Calculations on BaMg$_2$Au (#63) with GGA-PBEsol yield a lowest optical phonon at the zone centre (negative if imaginary) of 50.50 cm⁻¹.
With r²SCAN, we obtain for Nb$_3$Ru$_4$Cu (#139) (-3.6% biaxial strain in the (001) plane) a lowest optical phonon at the zone centre (negative if imaginary) of 120.7 cm⁻¹.
With r2SCAN+D3(BJ), we obtain for Cl (#14) a lowest optical phonon at the zone centre (negative if imaginary) of 64.13 cm⁻¹.
With GGA-PBEsol, we obtain for β-CsSiH$_3$ a lowest optical phonon at the zone centre (negative if imaginary) of 34.33 cm⁻¹, a mean electronic relative permittivity of 3.828 and a long-wavelength refractive index (mean over directions) of 1.957.
Calculations on Cd$_2$Zn$_4$SeS$_5$ (#1) (+1% uniaxial strain along [001]) with r²SCAN yield a lowest optical phonon at the zone centre (negative if imaginary) of 51.66 cm⁻¹, a mean electronic relative permittivity of 5.644 and a long-wavelength refractive index (mean over directions) of 2.376.
Calculations on Ba2Zn2SiIn (P-6m2) with HSE yield a lowest optical phonon at the zone centre (negative if imaginary) of 46.31 cm⁻¹.
Calculations on Cu3Au-type VIr$_3$ with rVV10 yield a lowest optical phonon at the zone centre (negative if imaginary) of 116.5 cm⁻¹.
With r2SCAN+D3(BJ), we obtain for ZnIn$_2$GeO$_6$ (#164) (on the lattice of ZnGa2GeO6) a lowest optical phonon at the zone centre (negative if imaginary) of -69.77 cm⁻¹.
Calculations on ordered Nb$_{0.125}$Ta$_{0.875}$ (#123) with GGA-PBEsol yield a lowest optical phonon at the zone centre (negative if imaginary) of 94.75 cm⁻¹.
With HSE, we obtain for EuLaPt2Zn2 (P-3m1) a lowest optical phonon at the zone centre (negative if imaginary) of 56.07 cm⁻¹.
Calculations on YCd$_2$BiO$_6$ (#146) with SevenNet-0 (machine-learned potential) yield a lowest optical phonon at the zone centre (negative if imaginary) of 79.20 cm⁻¹.
With PET-OMat-S (machine-learned potential), we obtain for gamma''-NbNi$_3$ (+1% uniaxial strain along [110], other dimensions held) a lowest optical phonon at the zone centre (negative if imaginary) of 170.4 cm⁻¹.
Calculations on ScCuSe$_2$ (#113) with HSE yield a lowest optical phonon at the zone centre (negative if imaginary) of 69.89 cm⁻¹.
Calculations on ZnTiF$_6$ (#225) with SevenNet-0+D3(BJ) (machine-learned potential) yield a lowest optical phonon at the zone centre (negative if imaginary) of -54.38 cm⁻¹.
Calculations on AgZn$_2$GaSe$_4$ (#121) with r²SCAN yield a lowest optical phonon at the zone centre (negative if imaginary) of 45.94 cm⁻¹.
With GGA-PBEsol, we obtain for Ag$_2$CdGeSe$_2$Te$_2$ (#5) a lowest optical phonon at the zone centre (negative if imaginary) of 27.55 cm⁻¹.
With r²SCAN, we obtain for ScPt$_2$In (#123) a lowest optical phonon at the zone centre (negative if imaginary) of 86.17 cm⁻¹.
Calculations on SrSnP2O8 (C2/m) with GGA-PBEsol yield a lowest optical phonon at the zone centre (negative if imaginary) of -37.64 cm⁻¹, a mean electronic relative permittivity of 2.987 and a long-wavelength refractive index (mean over directions) of 1.728.
With r²SCAN, we obtain for Cd3Hg2SSe4 (R3m) a lowest optical phonon at the zone centre (negative if imaginary) of 17.75 cm⁻¹.
With LDA, we obtain for D022 VAl$_3$ (#139) (+1% biaxial strain in the (110) plane) a lowest optical phonon at the zone centre (negative if imaginary) of 216.6 cm⁻¹.
Calculations on Sr$_2$AgCuS$_4$ (#12) with PET-OMAD-S (machine-learned potential) yield a lowest optical phonon at the zone centre (negative if imaginary) of -52.47 cm⁻¹.
With PET-OMAD-S (machine-learned potential), we obtain for AgNa$_2$YCl$_6$ (#146) a lowest optical phonon at the zone centre (negative if imaginary) of 50.81 cm⁻¹.
Calculations on CaMg$_2$H$_6$ (#123) with r2SCAN+D3(BJ)-ATM yield a lowest optical phonon at the zone centre (negative if imaginary) of 162.4 cm⁻¹, a mean electronic relative permittivity of 3.535, a long-wavelength refractive index (mean over directions) of 1.880 and a birefringence (extraordinary less ordinary index) of -0.115.
With GGA-PBEsol, we obtain for MgHfZrAg (#99) a lowest optical phonon at the zone centre (negative if imaginary) of 97.10 cm⁻¹, a resistivity from phonons at 300 K (in the basal plane) of 19.53 μΩ cm, a resistivity from phonons at 300 K (along c) of 18.78 μΩ cm, an electron-phonon coupling constant λ of 0.258 and an electrons' mean free path at 300 K of 10.70 nm.